First-principles data

| compound | space group | system | method | remark | result | experiment |
|---|---|---|---|---|---|---|
| Al3As2Sb | Pmn2_1 | - | PET-OMAD-S+D3(BJ) (machine-learned potential) | without LO-TO splitting | highest phonon wavenumber at q = 0 (without LO–TO splitting) 372 1/cm | - |
| Au4NiZn3 | P4/mmm | neutral missing Au atom (next to 6 Au, 4 Ni and 4 Zn), 32-atom supercell | r2SCAN+SOC | - | DOS near EF (about ±0.4 eV) 0.440 states/eV per atom | - |
| copper aluminum diselenide | P4_2/m | Cd atom occupying a Cu lattice site, 1-in-8 replacement | HSE06 | - | theoretical largest eigenvalue gap in the neighborhood of the Fermi level 1.750 eV; theoretical highest occupied to lowest unoccupied eigenvalue gap 0.947 eV; total magnetization of the cell 1 Bohr magnetons; highest spin moment of any atom 0.285 Bohr magnetons | undoped CuAlSe2 (chalcopyrite, I-42d): band gap = 2.65 eV (110 K, direct) |
| Sc2Ag2Al | Cmmm | (110) surface, 8.4 Å film | PBEsol | - | DOS near EF (about ±0.2 eV) 1.010 states/eV per atom | - |
| ordered Pd4Se0.5S0.5 | P-4 | - | PET-MAD-S 1.6 (machine-learned potential) | - | cell volume per atom 15 Å3/atom | - |
| Ge4Ir4LaSr | P4/mmm | Si atom occupying a Ge lattice site (site 1 of 2), 1-in-16 replacement | r2SCAN | - | DOS near EF (about ±0.4 eV) 0.349 states/eV per atom | - |
| Al4La | I4/mmm | - | r2SCAN | - | DOS near EF (about ±0.4 eV) 0.463 states/eV per atom | - |
| Cd2MgSSe2(100) surface | Imm2 | 12.6 Å thick film | LAK | - | E_vac − E_CBM 3.9 eV | - |